Calculated properties

According to LDA, Hg₂SSe in Cm, no. 8 has a formation energy from the elements of -0.23 eV/atom. At the PBE0@PBE level, Y₂O₂Te in I4/mmm, no. 139 shows a calculated minimum direct energy gap of 3.759 eV. According to PBE+U, AgFe6VO12 in P-1 has a max. atomic spin moment ms of 4.280 μ_B. At the MACE-MPA-0 (machine-learned potential) level, Al₂CoIr in P4/mmm, no. 123 (uniaxially strained by -1% along [110]) shows a V/N of 12.6 Å^3/atom.